DFT results

Crystal & Symmetry & Case & Method & Remark & Result \\
\hline
wurtzite GaN & P63mc & B on Ga's site next to Mn on Ga's site, charge +1, C1 symmetry, local vibrational mode: the 10th highest of 10, in a phonon gap & r2SCAN & its lab check passed, but had no case like this & change in harmonic wavenumber when the defect's boron-11 atom is replaced by boron-10 3.1 cm⁻¹; isotopic shift in harmonic frequency on replacing ¹⁴N with ¹⁵N at a site 1.67 Å from the defect's B -6.6 cm⁻¹ \\
ordered Hf₀.₅Zr₀.₅O₂ & No. 7 & substitutional Si impurity at the Hf site paired with a vacant Hf site, polar orthorhombic phase, Hf and Zr in alternate (001) planes, charge -4, C1 symmetry, local vibrational mode: the 2nd highest of 3, mainly a stretch of O-Si & r2SCAN & its lab check passed, but had no case like this & harmonic vibrational frequency shift on substituting ³⁰Si for the defect's ²⁸Si -8.7 cm⁻¹; Δω_harm (¹⁶O → ¹⁸O at an O site 1.65 Å from the defect Si) -22.5 cm⁻¹ \\
zinc-blende ZnTe & - & H interstitial, charge +1, C3v symmetry, local vibrational mode: the 2nd highest of 2, a bend or wag of H across its bonds to Te and Zn, 2-fold degenerate & r2SCAN & less sure, as it changed much with one k-point & deuterium isotopic shift Δν in the harmonic approximation (D substituted for the defect H) -81.4 cm⁻¹; ratio of harmonic wavenumbers before and after replacing the H atom in the defect with deuterium 1.338 \\
wurtzite ZnO & - & substitutional S impurity at the O site, charge 0, C3v symmetry, local vibrational mode: the highest of 2, 2-fold degenerate, in a phonon gap & r2SCAN & its lab check passed, but had no case like this & harmonic isotope shift for ³²S → ³⁴S at the S atom of the defect -7.5 cm⁻¹ \\
zinc-blende InP & No. 216 & substitutional C impurity at the P site paired with a substitutional C impurity at the P site, charge +2, Cs symmetry, local vibrational mode: the 3rd highest of 5, in a phonon gap & r2SCAN & its lab check passed, but had no case like this; less sure, as it changed much with one k-point & harmonic vibrational frequency shift on substituting ¹³C for both ¹²C atoms of the defect -7.6 cm⁻¹ \\
4H-SiC & P63mc & Al on Si's site next to interstitial O, 4H polytype, charge 0, Cs symmetry, local vibrational mode: the 2nd highest of 2, mostly of atoms other than the defect's O & r2SCAN & may lie within the host's longitudinal optical band & Δν_harm (¹²C→¹³C, one C at 1.38 Å from defect O) -29.4 cm⁻¹ \\
wurtzite AlN & No. 186 & substitutional Hf impurity at the Al site paired with the H interstitial, charge -1, C1 symmetry, local vibrational mode: the highest of 3, mainly a stretch of Hf-H & r2SCAN & - & deuterium isotopic shift Δν in the harmonic approximation (D substituted for the defect H) -530.1 cm⁻¹; ratio of harmonic wavenumbers before and after replacing the H atom in the defect with deuterium 1.403 \\
hafnon (HfSiO₄) & - & substitutional Al impurity at the Si site paired with a substitutional N impurity at the O site, charge +3, C1 symmetry, local vibrational mode: the only one, mainly a stretch of O-N & r2SCAN & its lab check passed, but had no case like this & harmonic ¹⁴N → ¹⁵N isotope shift for the defect N atom -32.6 cm⁻¹; Δω_harm (¹⁶O → ¹⁸O at an O site 1.17 Å from the defect N) -46.2 cm⁻¹ \\
o-HfO₂ & No. 29 & substitutional N impurity at the O site paired with a substitutional Si impurity at the Hf site, charge -1, at a 4-fold site of O, C1 symmetry, local vibrational mode: the 2nd highest of 3, mainly a stretch of O-Si & r2SCAN & its lab check passed, but had no case like this; the structure may be metastable in r2SCAN & harmonic vibrational frequency shift on substituting ³⁰Si for the defect's ²⁸Si -7.5 cm⁻¹; harmonic ¹⁴N → ¹⁵N isotope shift for the defect N atom -1.1 cm⁻¹; Δω_harm (¹⁶O → ¹⁸O at an O site 1.67 Å from the defect Si) -18.5 cm⁻¹ \\
2H-MoS2 & P63/mmc & N on S's site next to a vacancy of S, 2H polytype, at the measured lattice, charge 0, Cs but nearly C3v symmetry, local vibrational mode: the 2nd highest of 3 & r2SCAN & - & harmonic ¹⁴N → ¹⁵N isotope shift for the defect N atom -21.4 cm⁻¹ \\
c-BAs & - & substitutional C impurity at the As site paired with the H interstitial, charge 0, C3v symmetry, local vibrational mode: the 3rd highest of 9, shared by the defect's H and C, 2-fold degenerate & r2SCAN & - & change in harmonic wavenumber when the defect's carbon-12 atom is replaced by carbon-13 -9.9 cm⁻¹ \\
cubic GaAs & - & substitutional N impurity at the As site paired with a substitutional Si impurity at the Ga site, charge -1, Cs symmetry, local vibrational mode: the 3rd highest of 5 & r2SCAN & - & harmonic ¹⁴N → ¹⁵N isotope shift for the defect N atom -2.5 cm⁻¹; harmonic vibrational frequency shift on substituting ³⁰Si for the defect's ²⁸Si -5.5 cm⁻¹ \\
rhombohedral AlLaO₃ & No. 167 & vacant Al site paired with the H interstitial, charge -2, C1 symmetry, local vibrational mode: the only one, mainly a stretch of O-H & r2SCAN & the structure changed as it relaxed & deuterium isotopic shift Δν in the harmonic approximation (D substituted for the defect H) -947.8 cm⁻¹; ratio of harmonic wavenumbers before and after replacing the H atom in the defect with deuterium 1.373; Δω_harm (¹⁶O → ¹⁸O at an O site 0.98 Å from the defect H) -11.4 cm⁻¹ \\
hexagonal La2O3 & P-3m1 & Al on La's site next to N on O's site, charge +2, at a 4-fold site of O, C1 symmetry, local vibrational mode: the highest of 5, mainly a stretch of O-N & r2SCAN & its lab check passed, but had no case like this & harmonic ¹⁴N → ¹⁵N isotope shift for the defect N atom -18.8 cm⁻¹; Δω_harm (¹⁶O → ¹⁸O at an O site 1.38 Å from the defect N) -25.9 cm⁻¹ \\
cubic diamond (C) & - & substitutional N impurity paired with a substitutional Sn impurity, charge -1, Cs symmetry, local vibrational mode: the only one, an asymmetric C-N-C stretch & r2SCAN & - & harmonic ¹⁴N → ¹⁵N isotope shift for the defect N atom -29.3 cm⁻¹ \\